G0W0@r²SCAN, with spin-orbit coupling where it matters, at 300 K predicts that Ag$_2$CdGeSe$_4$ (Pna2$_1$) has an electron DOS effective mass (G0W0) of 0.11 m0.